HfTi4N5 (space group I4/mmm), (110) surface, 4.3 Å film; GGA-PBEsol (remark: doubtful); electronic density of states near the Fermi level (within about 0.2 eV) 0.523 states/eV per atom
In3Ga2As2Sb3(100) surface (space group I-4m2), 6.6 Å thick; HISS; computed smallest valence-to-conduction band gap at the same k-point 0.715 eV
TaPd9Sb2 (space group P4/mmm), neutral Ta-on-Sb antisite, 24-atom cell, from the pure elements; HSE06 (remark: doubtful: it includes the strain energy of another functional's geometry); E_form 0.38 eV
Sc2Pt4AlSi3 (space group P-4m2), Ge substituting for Si (8-fold site), 1 in 12; HSE06; electronic density of states near the Fermi level (within about 0.4 eV) 0.383 states/eV per atom
inverse Heusler Mn2CoAl (space group F-43m); GGA-PBEsol (remark: doubtful); volume per atom 11.2 Å^3/atom
TiNb2WAl12 (space group Cmm2), neutral Nb vacancy (site 1 of 2), 48-atom cell; r2SCAN-L; electronic density of states near the Fermi level (within about 0.4 eV) 0.261 states/eV per atom
TaWMo4Al2 (space group R-3m), (11-20) surface, 6.6 Å film; GGA-PBEsol; electronic density of states near the Fermi level (within about 0.2 eV) 1.014 states/eV per atom
Sr2Fe3O3S2 (space group Pbam), neutral O vacancy (3-fold site), 40-atom cell; GGA-PBEsol; electronic density of states near the Fermi level (within about 0.4 eV) 0.535 states/eV per atom; degree of spin polarisation around EF -45.47 %; total spin moment per cell 41.54 μ_B; largest local magnetic moment (spin contribution) 3.095 μ_B
Ba2Pt5Au5 (space group Pmmm), point defect Pd_Au (6-fold site), site fraction 1/10; PET-OMat-S (machine-learned potential); substitution energy 0.08 eV
Hf3PtAl3Ge2 (space group P31m), neutral Pt-on-Hf antisite, 27-atom cell; r²SCAN; mean outward relaxation of the nearest neighbours around the defect -0.001 angstrom; maximum host-atom displacement 0.236 angstrom
Nb4CrN5(100) surface (space group I4/m), 13.7 Å thick; r²SCAN; net magnetization 0.32 μB per atom
Cd2SnGeP3As (space group P1); PET-OMat-S+D3(BJ) (machine-learned potential); K0 63 GPa
Y2SnC (space group P63/mmc); PET-OMAD-S (machine-learned potential); formation energy per atom -0.59 eV per atom
In2AlNAs2(100) surface (space group I-4m2), 5.9 Å thick; HSE06; IP 4.97 eV
Ca2PdCuP2 (space group P-6m2), point defect O_i^{0}, relative to the pure elements, supercell of 24 atoms; OFR2 (remark: doubtful: it includes the strain energy of another functional's geometry); E_form -2.72 eV
Ag2CuInS4 (space group I-4), point defect Li_i^{0}, relative to the pure elements, supercell of 32 atoms; r2SCAN-L (remark: doubtful: it includes the strain energy of another functional's geometry); E_form -2.06 eV